Simulation summary

With r²SCAN ΔSCF, we obtain for a nearest-neighbor Mg$_{\mathrm{Hf}}$–In$_{\mathrm{Hf}}$ pair in baddeleyite-type hafnia (charge -1, atom: Mg with 7 O at 2.03 to 2.31 Å, part of the defect) (remark: such values missed their lab check, which had only other elements; the frozen core may make Mg's shifts 10 to 20% too large) a Mg 2p binding energy minus that of magnesium substituting for hafnium in charge state -2 of 0.43 eV, an initial-state component of the Mg 2p XPS chemical shift, referenced to magnesium substituting for hafnium in the -2 charge state of 0.43 eV and a final-state component of the Mg 2p CLS (vs. Mg_Hf with q = -2) of 0.00 eV.

With r²SCAN+rVV10, we obtain for the reaction 1/2 N2(g) → N(surface) on initially clean Si(100)-p(2×2) with buckled dimers after adsorption of 3.4 N atoms per nm² (1.18 nm² cell) (remark: this method missed its lab check on metals; a rebuilt layer, which a real surface needn't reach) an average reaction energy from zero to this coverage of -1.44 eV and an average reaction energy from 1.7 per nm² to this coverage of -1.61 eV.

Calculations on an O atom (bonded to 2 In and 1 Zn; to 3 In and 1 Zn without the defect; 3.73 Å from the defect) at interstitial H (charge +1; as a hydroxyl; nearest metals Zn at 2.5 Å, In at 2.6 Å, In at 2.6 Å, Zn at 2.7 Å and In at 2.8 Å) in a-InZnO (In:Zn = 2:1) with r2SCAN meta-GGA (remark: such values missed their lab check; a learned potential made the glass) yield a C_Q(¹⁷O) of 3.80 MHz and a quadrupole asymmetry parameter η of 0.22.

Calculations on a nearest-neighbor V$_{\mathrm{P}}$–Si$_{\mathrm{Ga}}$ pair in zinc-blende gallium phosphide (charge -1, spin 1/2, about C1 symmetry, nucleus: Si with 3 P at 2.32 to 2.36 Å, part of the defect, 3.49 Å from the atom with the most spin) with HSE06 hybrid DFT (remark: a lower, rearranged state exists; the isotropic part lacks core polarization) yield a ²⁹Si principal hyperfine coupling constant (smallest in magnitude) of -93.3 MHz, an intermediate-magnitude principal value of the ²⁹Si hyperfine tensor of -99.9 MHz and a ²⁹Si HF tensor principal value A$_{ii}$ (largest in magnitude) of -110 MHz.

Calculations on an N atom (in a molecule with no bond to the surface; bonded to 2 H and C; accepting an H bond from O, donating an H bond to O) of intact adsorbed ethylenediamine on α-cristobalite SiO$_{2}$(101) surface with 4.9 single silanol groups per nm² (coverage 0.61 per nm²) with r²SCAN ΔSCF on r²SCAN+rVV10 geometries (remark: not checked against measurements) yield a core-level N 1s binding-energy shift (relative to N bonded to 2 H and C in gaseous ethylenediamine, a mean over 2 such atoms) of 0.37 eV, an initial-state part of the N 1s shift (relative to N bonded to 2 H and C in gaseous ethylenediamine, a mean over 2 such atoms) of 1.35 eV and a final-state (screening) part of the N 1s shift (relative to N bonded to 2 H and C in gaseous ethylenediamine, a mean over 2 such atoms) of -0.98 eV.

With RPBE ΔSCF on r²SCAN+rVV10 geometries, we obtain for a C atom (bonded to 2 H, C and S) of intact adsorbed BuSH on adsorbate-free Co (0001) facet (coverage 1.19 per nm²) (remark: its lab check passed, but had no case like this; at best metastable, as a reacted form is lower) a C 1s core-level binding energy relative to E$_{F}$ (calibrated against one experimental peak) of 285.01 eV.

Calculations on a Zn atom (bonded to 5 O; 3.91 Å from the defect) at an O vacancy holding one H (charge -1; as H on metal; the missing O was bonded to 1 Ga and 2 Zn; nearest metals Zn at 1.5 Å, Ga at 1.6 Å, Zn at 1.9 Å, Ga at 3.2 Å and Zn at 3.2 Å) in a-GaZnO (Ga:Zn = 1:2) with r2SCAN meta-GGA (remark: such values missed their lab check; a learned potential made the glass; metals trap two of the electrons, and in HSE06 such forms are almost never as stable as charge +1) yield a nuclear quadrupole coupling constant C_Q of ⁶⁷Zn of -30.3 MHz and a quadrupole asymmetry parameter η of 0.79.

With r2SCAN meta-GGA, we obtain for an In atom (bonded to 5 O and 1 H; to 6 O without the defect; 1.87 Å from the defect) at interstitial H (charge -1; as H on metal; nearest metals Zn at 1.8 Å, In at 1.9 Å, Ga at 2.9 Å, Zn at 2.9 Å and In at 3.1 Å) in amorphous InGaZnO_x (In/Ga/Zn molar ratio 1/4/1) (remark: not checked against measurements; a learned potential made the glass; usually not the lowest form at this charge; without the cell's charged background, about 0.2 eV higher per unit of positive charge; with the core hole its sign may differ) an initial-state In 1s core-level binding energy shift relative to the In average in the defect-free film of -0.01 eV and an initial-state contribution to the In 1s binding energy shift, referenced to the same atom with no defect present of -0.29 eV.

Calculations on the 12 O atoms (those within 4 Å of the defect) at an O vacancy holding one H (charge +1; as H on metal; the missing O was bonded to 3 In; nearest metals In at 2.0 Å, In at 2.0 Å, In at 2.2 Å, Zn at 3.3 Å and In at 3.6 Å) in a-InZnO (In:Zn = 5:1) with r2SCAN meta-GGA (remark: not checked against measurements; a learned potential made the glass; without the cell's charged background, about 0.2 eV higher per unit of positive charge) yield an average initial-state O 1s BE shift vs. the same atoms in the defect-free cell of 0.20 eV.

With r²SCAN ΔSCF, we obtain for an O atom (neighbours Zn at 1.96 Å (which has 4 O), Zn at 2.01 Å (4 O), Zn at 2.12 Å (5 O), In at 2.13 Å (5 O)) in a-InZnO (In:Zn = 1:3) (defect-free, quenched sample 7) (remark: not checked against measurements; a learned potential made the glass) an O 1s core-level shift (CLS) from the mean O binding energy in the pristine film of 0.47 eV.

Calculations on a lone Cr adatom on stepped Al(111) at the B step (triangular microfacet) with DFT (PBEsol) (remark: the same calculation in r2SCAN+rVV10 missed its lab check on metal adatoms; the adatom is metastable, as it's lower once it enters or rearranges the surface) yield an E$_{ads}$ at the step foot (vs. free atom, negative = bound) of -3.202 eV.

With r2SCAN meta-GGA, we obtain for a V_O complex with 2 N replacing 2 neighboring O, near the a-SiO$_{2}$/a-InGaZnO$_{4}$ interface (6.4 Å into the amorphous InGaZnO4 from interface 1) (remark: one site in one model; a metastable level in HSE06; the glass itself may hold the carrier; a nearby site is lower; a lower state of another sort isn't counted; includes a wider rearrangement of the stack; the same calculation in HSE06 missed its lab check) a +3/+2 trap level above the valence band edge of amorphous InGaZnO$_{4}$ of 0.86 eV.

With r2SCAN meta-GGA, we obtain for a Zn atom (bonded to 4 O; 2.40 Å from the defect) at interstitial H (charge -1; as a hydroxyl; nearest metals In at 2.3 Å, Zn at 2.4 Å, In at 2.5 Å, In at 2.7 Å and In at 2.9 Å) in amorphous InGaZnO_x (In/Ga/Zn molar ratio 10/1/1) (remark: such values missed their lab check; a learned potential made the glass; it may ionize in a larger cell; metals trap two of the electrons, and in HSE06 such forms are almost never as stable as charge +1; includes a lasting rearrangement of the glass) a nuclear quadrupole coupling constant C_Q of ⁶⁷Zn of 30.4 MHz and a quadrupole asymmetry parameter η of 0.39.

Calculations on acetic acid adsorbed on hydroxylated monoclinic ZrO2(001), with 7.5 bridging OH per nm² (coverage 0.93 per nm², reacted: split into C2H3O2 (on Zr) and H (on O), 1 O-H bond opened) with HSE06-D3//r²SCAN+rVV10 (remark: not checked against measurements; other products may be lower) yield an E$_{ads}$ for reactive adsorption from the gas phase (negative if exothermic) of -1.61 eV.

Calculations on gaseous NbO(OH)(OiPr)2 (name: hydroxodiisopropoxooxoniobium) with G0W0@ωB97X-D3(BJ)//ωB97X-D3(BJ) (remark: not checked against measurements) yield an ionisation energy of occupied level 7, counted from the highest, degenerate levels grouped of 13.0 eV, an ionisation energy of occupied level 8, counted from the highest, degenerate levels grouped of 13.1 eV, an ionisation energy of occupied level 9, counted from the highest, degenerate levels grouped of 13.2 eV, an ionisation energy of occupied level 10, counted from the highest, degenerate levels grouped of 13.9 eV, an ionisation energy of occupied level 11, counted from the highest, degenerate levels grouped of 14.0 eV and an ionisation energy of occupied level 12, counted from the highest, degenerate levels grouped of 15.0 eV.

With rev-vdW-DF2, we obtain for the Pt cluster of 3 atoms on β-Si$_{3}$N$_{4}$(10$\bar{1}$0) carrying 4.5 NH$_{2}$/nm² and 4.5 NH/nm² (lowest form found, unreacted with the surface) (remark: the same calculation in r2SCAN+rVV10 missed its lab check; may include a change of the surface itself) an energy per atom relative to the bulk metal of 1.94 eV.

With r2SCAN meta-GGA, we obtain for substitutional Ta on the Ni site in amorphous Ni$_{50}$Zr$_{50}$ (mean over sites) (remark: not checked against measurements; a learned potential made the glass; only 2 sites gave a value) a substitution energy with bulk Ta and bulk Ni as reference states of 1.91 eV.

With r2SCAN meta-GGA, we obtain for an O atom (bonded to 1 In and 2 Ga; 2.73 Å from the defect) at interstitial H (charge -1; as a hydroxyl; nearest metals In at 2.6 Å, Ga at 2.7 Å, In at 2.8 Å, Ga at 2.8 Å and In at 2.8 Å) in amorphous In-Ga-Zn oxide (In:Ga:Zn = 2:2:1) (remark: not checked against measurements; a learned potential made the glass; metals trap two of the electrons, and in HSE06 such forms are almost never as stable as charge +1; includes a lasting rearrangement of the glass; without the cell's charged background, about 0.2 eV higher per unit of positive charge; with the core hole its sign may differ) an initial-state O 1s core-level binding energy shift relative to the O average in the defect-free film of 0.14 eV and an initial-state contribution to the O 1s binding energy shift, referenced to the same atom with no defect present of -0.10 eV.

With RPBE on rescaled rev-vdW-DF2 geometries, we obtain for substitutional Hf at the Ti site 2.8 Å below the Si/Ti-terminated C54-TiSi$_{2}$(131) surface (axes a < b < c) (remark: the same calculation in rev-vdW-DF2 missed its lab check on pure metals) a formation energy of substitutional Hf on the Ti site (referenced to the elemental solids) of 0.30 eV and an E$_{seg}$ (vs. equivalent site 4.6 Å deep, negative when this site is preferred) of -0.04 eV.

With r2SCAN meta-GGA, we obtain for interstitial O diffusion in nickel monosilicide (NiSi) (Pnma, orthorhombic) (at the highest saddle for diffusion in three dimensions, O next to 1 Si and 2 Ni) (remark: rough, from a coarse k-mesh) a relaxation volume ΔV$_{rel}$ of 11.0 Å^3.

Calculations on MoBr$_{3}$ adspecies on the Si termination of Mo$_{5}$Si$_{3}$(110) with rev-vdW-DF2 (remark: this method missed its lab check on binding energies) yield an adsorption Gibbs free energy ΔG$_{ads}$(T, p) at T = 200 °C and p = 10 Pa, harmonic approximation of -3.77 eV, an adsorption Gibbs free energy ΔG$_{ads}$(T, p) at T = 300 °C and p = 10 Pa, harmonic approximation of -3.47 eV and an adsorption Gibbs free energy ΔG$_{ads}$(T, p) at T = 400 °C and p = 10 Pa, harmonic approximation of -3.17 eV.

With PBEsol ΔSCF on r²SCAN+rVV10 geometries, we obtain for an N atom (in NH2; bonded to 2 H, and to 3 Ta of the surface) of the adsorbed product of the step NH3 → NH2* + H* (NH3 dissociates at a bond to H) on adsorbate-free Ta (110) facet (coverage 0.81 per nm²) (remark: not checked against measurements; the product may have lower forms) a N 1s BE shift from N with 3 bonded H neighbors in NH$_{3}$ vapor (WF of the adsorbate-free surface added) of -1.99 eV.

With HSE06 hybrid DFT, we obtain for C$_{\mathrm{Al}}$ in wurtzite aluminum nitride (net spin 1 μB at charge 0 and 0 μB at charge -1) (remark: from an extrapolated curve; such barriers missed their lab check, and real ones can be far lower) a ΔE$_{b}$ for hole capture, q = -1 (classical, from potential energy curves along the configuration coordinate) of 1.07 eV.

With r²SCAN + transition-state theory with r²SCAN vibrations, we obtain for the Zr adatom on Si-terminated C49 ZrSi2(130) (ideal cut, lowest-energy termination) (remark: this method missed its lab check on pure metals' adatoms; its lowest form is Si vacancy plus Si adatom plus Zr adatom; a lower path may exist; may depend on the cell's size; uses lower magnetic states in which it wasn't relaxed; this ideal face wouldn't be stable in equilibrium) a log10 of the [001]-direction defect diffusion coefficient in cm²/s at 300 °C of -10.9, a log10 [δ_sD_s (cm³/s)] along [001], 100 °C, stoichiometric compound of -46.1, a log10 [δ_sD_s (cm³/s)] along [001], 300 °C, stoichiometric compound of -33.2 and a log10 [δ_sD_s (cm³/s)] along [001], 400 °C, stoichiometric compound of -29.7.